Calculated properties

Hf₀.₅Zr₀.₅O₂:Sr (Pca2₁, 3.12% cation-site substitution, 1.56% of O sites vacant for charge balance), (001) film at -3% biaxial strain, one quasi-random Zr16Hf15SrO63 cell, uniform polarization reversal with oxygen crossing the cation planes, through Pbcm | PBEsol (remark: the same calculation in r2SCAN+rVV10 missed its lab check; real films switch at far lower fields) | E_c (intrinsic, max. path slope, forward): 17.4 MV/cm | intrinsic switching field from the maximum slope of the energy path, backward: 20.0 MV/cm